Computed values

| formula | symmetry | system | method | remark | result |
|---|---|---|---|---|---|
| CdS | I-4m2 | neutral O interstitial, under +2% of biaxial strain in the (001) plane, 32-atom cell | DFT-PBE | - | maximum host-atom displacement Δr$_{max}$ 0.442 Å |
| NiPdSi$_2$ | Pmn2$_1$ | (1 0 0) surface, 6.8 Å slab | DFT (LDA) | - | calculated VBM–CBM gap 0.00 eV |
| Cu$_3$InO$_2$ | R$\bar{3}$m | (0001) surface, 6.5 Å slab | DFT-PBEsol | - | E$_{vac}$ − E$_{VBM}$ 4.79 eV |
| Zn$_3$MgS$_2$Se$_2$ | Fmm2 | - | WC | doubtful: it includes the strain energy of another functional's geometry | mixing energy relative to Zn$_2$SSe and Mg$_2$SSe in the P$\bar{4}$m2 structure 9.424 meV atom⁻¹ |
| wolframite-type WMgO$_4$ | P2/c | (0 0 1) surface, 9.9 Å slab | HSE06@PBE | - | E$_{vac}$ − E$_{VBM}$ 8.39 eV |
| Zn$_4$Hg$_3$MgS$_8$ | R3m | - | DFT-r2SCAN | - | volume 22.2 Å³ per atom |
| ScInGa4Al6N12 | P1 | - | HSE03 | doubtful: it includes the strain energy of another functional's geometry | mixing energy relative to InGa$_2$Al$_3$N$_6$ and ScGa$_2$Al$_3$N$_6$ in the Cm structure -2.089 meV atom⁻¹ |
| CsCl-type RuSi | Pm$\bar{3}$m | - | DFT-PBE | doubtful | density of states within about 0.2 eV of the Fermi energy 0.121 states/eV per atom |
| BiPtTe | P2$_1$3 | - | MACE-MPA-0 (machine-learned potential) | - | heat of formation -0.37 eV/atom |
| Sn$_2$HfTe$_5$Se | - | isolated sheet | DFT-r2SCAN | - | calculated VBM–CBM gap 0.00 eV |
| Ge$_7$Si$_3$ | P1 | - | DFT-PBE | - | a 4.008 Å; cell length b 4.008 Å; c lattice constant 16.54 Å |
| Zn$_4$MgTe$_5$ | R3m | (11$\bar{2}$0) surface, 4.4 Å slab | RPBE | - | E$_{vac}$ − E$_{VBM}$ 5.45 eV |
| WGeSi | I4mm | (1 0 0) surface, 4.9 Å slab | DFT-PBE | doubtful: it includes the strain energy of another functional's geometry | surface energy per unit area 2.11 J/m² |
| Nb$_2$As$_3$P | Cm | (0 1 0) surface, 6.7 Å slab | DFT-PBEsol | - | E$_{vac}$ − E$_F$ 4.58 eV |
| TaHfSi | Fmmm | (1 1 0) surface, 8.9 Å slab | DFT (LDA) | - | density of states within about 0.2 eV of the Fermi energy 0.769 states/eV per atom |
| ZrN | - | thin film exposing the (10$\bar{1}$0) face, about 8 Å thick, with niobium in place of the outermost zirconium | DFT-PBE | - | E$_{vac}$ − E$_F$ 3.44 eV |
| BiTiO3 | P4mm | - | DFT-r2SCAN | - | density of states within about 0.4 eV of the Fermi energy 0.493 states/eV per atom |
| Sn$_2$HfSe$_6$ | C2/m | neutral copper at an interstitial site, supercell size: 27 atoms, reference: pure elements | DFT (LDA) | doubtful: it includes the strain energy of another functional's geometry | formation enthalpy -0.37 eV |
| Ca2SbCl | P3m1 | (11-20) surface, 11.4 Å film | HSE06@PBE | - | calculated minimum direct band gap 1.878 eV |
| WMoTa$_4$C$_2$N$_4$ | Cm | - | PET-OMat-S (machine-learned potential) | - | heat of formation -0.85 eV/atom |
| GeSe | - | isolated sheet | DFT-HSE06 | - | electron affinity 3.22 eV |
| GeSb2Te4 | R-3m | Ga substituting for Ge, 1 in 4 | DFT-r2SCAN | - | density of states within about 0.4 eV of the Fermi energy 0.431 states/eV per atom |
| GaInO$_3$ | R$\bar{3}$ | (0001) surface, 14.1 Å slab | DFT-PBEsol | - | E$_{vac}$ − E$_{VBM}$ 6.21 eV |
| Ag3Cu3AlSn | Pm | Pd substituting for Cu (site 1 of 3), 1 in 12 | DFT-PBEsol | - | density of states within about 0.4 eV of the Fermi energy 0.290 states/eV per atom |